Simulation summary

With PBEsol, we obtain for F on O's site in a stack of monoclinic HfO2(010) between TiN(001) electrodes with 3.7 more O per nm² (2.0 Å from the electrode's outer plane at interface 1, at a site bonded to 2 Hf + 1 Ti, 9.4×10¹³ per cm²) (remark: one site in one model) a defect-induced gain in Bader electrons of the electrode of 0.39 and a QTAIM atomic charge of F of -0.81 e.
Calculations on interstitial O in a stack of amorphous Al2O3 between Pt(111) electrodes (1.5 Å from the electrode's outer plane at interface 2, 9.9×10¹³ per cm²) with LAK (remark: one site in one model; run without spin) yield a defect-induced gain in Bader electrons of the electrode of -1.09 and a QTAIM atomic charge of O of -1.21 e.
Calculations on Nb substituting for Hf in a Ti₃AlC(001)/monoclinic HfO₂(001)/Ti₃AlC(001) stack (2.2 Å from the outermost electrode plane at interface 1, site bonded to 6 O, 7.5×10¹³ cm⁻²) with HSE06 (remark: one site in one model; run without spin) yield a defect-induced gain in Bader electrons of the electrode of -0.57 and a QTAIM atomic charge of Nb of 1.24 e.
Calculations on C on O's site in a stack of monoclinic HfO2(010) between Pt(111) electrodes (1.3 Å from the electrode's outer plane at interface 1, at a site bonded to 2 Hf + 1 Pt, 9.4×10¹³ per cm²) with r²SCAN (remark: one site in one model; the defect moves or rebonds away from this site) yield a defect-induced gain in Bader electrons of the electrode of 0.25, a nearest-neighbour distance of the C atom (C–Pt) of 1.98 Å and a QTAIM atomic charge of C of -0.72 e.
With LAK, we obtain for F on O's site in a stack of amorphous Al2O3 between TaN(001) electrodes (2.0 Å from the electrode's outer plane at interface 1, at a site bonded to 2 Al + 1 Ta, 8.0×10¹³ per cm²) (remark: one site in one model) a defect-induced gain in Bader electrons of the electrode of 0.57 and a QTAIM atomic charge of F of -0.92 e.
With HSE06, we obtain for the H_O defect in a TiN(111)/orthorhombic Hf₀.₅Zr₀.₅O₂/TiN(111) capacitor (0.9 Å from the outermost electrode layer at interface 1, site with 3 Ti + 1 Zr nearest neighbours, areal density 6.3×10¹³ cm⁻²) (remark: one site in one model; includes a false magnetism of the electrode) a defect-induced gain in Bader electrons of the electrode of 0.39 and a QTAIM atomic charge of H of -0.77 e.
Calculations on an O vacancy in a stack of amorphous HfO2 between TaN(001) electrodes (3.7 Å from the electrode's outer plane at interface 2, in the amorphous HfO2, at a site bonded to 3 Hf, 8.0×10¹³ per cm²) with r²SCAN (remark: one site in one model) yield a defect-induced gain in Bader electrons of the electrode of 0.00 and a smallest Hf-Hf separation across the vacancy of 3.17 Å.
Calculations on H_i in the Ru(0001)/a-SiO₂/Ru(0001) stack with 1.1 excess O per nm² (interface 1, 1.1 Å from the electrode's surface plane, 10.5×10¹³ /cm²) with HSE06 (remark: one site in one model; run without spin) yield a defect-induced gain in Bader electrons of the electrode of -0.26, a nearest-neighbour distance of the H atom (H–Ru) of 1.85 Å and a QTAIM atomic charge of H of -0.27 e.
With r²SCAN, we obtain for an O vacancy in a stack of monoclinic ZrO2(010) between TiN(001) electrodes with 5.5 more O per nm² (2.0 Å from the electrode's outer plane at interface 1, at a site bonded to 1 Ti + 2 Zr, 9.2×10¹³ per cm²) (remark: one site in one model; the defect moves or rebonds away from this site; includes another atom's leaving its site) a defect-induced gain in Bader electrons of the electrode of 1.09 and a shortest cross-vacancy distance d_Ti–Zr of 3.68 Å.
With HSE06, we obtain for interstitial F in a stack of amorphous SiO2 between Mo(110) electrodes with 1.8 more O per nm² (1.7 Å from the electrode's outer plane at interface 1, 8.9×10¹³ per cm²) (remark: one site in one model) a defect-induced gain in Bader electrons of the electrode of -0.69 and a QTAIM atomic charge of F of -0.74 e.
Calculations on Nb substituting for Al in a stack of amorphous Al₂O₃ sandwiched between Mo(110) electrodes, with 6.2 nm⁻² of excess O (2.1 Å from the outermost electrode plane at interface 1, site bonded to 5 O, 8.9×10¹³ cm⁻²) with LAK (remark: one site in one model) yield a defect-induced gain in Bader electrons of the electrode of 0.25 and a QTAIM atomic charge of Nb of 2.07 e.
Calculations on TaC(001)/m-HfO₂(001)/TaC(001) stack with an interstitial H (interface 1, 1.9 Å from the electrode's surface plane, 7.5×10¹³ /cm²) with HSE06 (remark: one site in one model) yield a defect-induced gain in Bader electrons of the electrode of -0.46 and a QTAIM atomic charge of H of -0.57 e.
Calculations on interstitial N in a stack of amorphous SiO2 between W(110) electrodes with 1.8 more O per nm² (1.3 Å from the electrode's outer plane at interface 1, 8.8×10¹³ per cm²) with r²SCAN (remark: one site in one model) yield a defect-induced gain in Bader electrons of the electrode of -0.53, a nearest-neighbour distance of the N atom (N–Si) of 1.75 Å and a QTAIM atomic charge of N of -1.75 e.
Calculations on C on O's site in a stack of amorphous HfO2 between W(110) electrodes with 6.2 more O per nm² (1.0 Å from the electrode's outer plane at interface 1, at a site bonded to 1 Hf + 2 W, 8.8×10¹³ per cm²) with PBEsol (remark: one site in one model) yield a defect-induced gain in Bader electrons of the electrode of -0.40 and a QTAIM atomic charge of C of -1.50 e.
Calculations on oxygen vacancy in Pt(111)/a-SiO₂/Pt(111) stack (1.5 Å from the outermost electrode layer at interface 1, site with 2 Pt + 1 Si nearest neighbours, areal density 9.9×10¹³ cm⁻²) with PBEsol (remark: one site in one model) yield a defect-induced gain in Bader electrons of the electrode of 0.96.
With r²SCAN, we obtain for Cl occupying one O lattice site in an orthorhombic-phase Hf₀.₅Zr₀.₅O₂ stack with W(001) contacts on both sides (2.3 Å from the outermost electrode layer at interface 1, site with 2 Hf + 1 W nearest neighbours, areal density 7.5×10¹³ cm⁻²) (remark: one site in one model) a defect-induced gain in Bader electrons of the electrode of 0.28, a nearest-neighbour distance of the Cl atom (Cl–W) of 2.45 Å and a QTAIM atomic charge of Cl of -0.78 e.
Calculations on O vacancy in amorphous Ta₂O₅ stack with TiN(001) electrodes and 5.2 extra O per nm² (1.9 Å from the outermost electrode layer at interface 2, site with 1 Ta + 1 Ti nearest neighbours, areal density 8.6×10¹³ cm⁻²) with PBEsol (remark: one site in one model; only metastable here) yield a defect-induced gain in Bader electrons of the electrode of 0.73.